Computed values

DFT (r2SCAN) run on monoclinic PuNp₂Sr₃N₆ [C2/m] finished: formation energy = -1.36 eV per atom
DFT (r2SCAN) run on Sc6AlSn2 [P-62m] finished: formation energy = -0.54 eV per atom
DFT (r2SCAN) run on hexagonal GaZnCr₄C₂ [P6̄m2] finished: formation energy = -0.04 eV per atom
r²SCAN+rVV10 run on SrICl [P21/m] finished: formation energy = -2.41 eV per atom
r²SCAN+rVV10 run on C20H26N4O6 [P-1] finished: formation energy = -0.32 eV per atom
DFT (r2SCAN) run on rhombohedral Al₄Y₃LaO₁₂ [R32] finished: formation energy = -3.60 eV per atom
DFT (r2SCAN) run on trigonal GaPmTeO₆ [P3̄1c] finished: formation energy = -2.22 eV per atom
DFT (r2SCAN) run on monoclinic Ga₂InSr₈ [C2/m] finished: formation energy = -0.30 eV per atom